According to r2SCAN ΔSCF on r2SCAN+rVV10 geometries, an I atom (in HIOSb; bonded to Sb; accepting an H bond from O) of the adsorbed product of the step O-SbI2* + H2O → O-SbI(OH)* + HI (earlier: SbI3 binds at O-H and loses I as HI) on α-cristobalite SiO2(101) with 4.9 single silanols per nm² (coverage 0.61 per nm²) (remark: its lab check passed, but had no case like this; the product may have lower forms; less sure, as electrons probably drifted into a level that the hole pulls down) has an I 3d5/2 core ionization energy (relative to the vacuum level of the surface with no adsorbate, calibrated using one experimental peak) of 626.09 eV.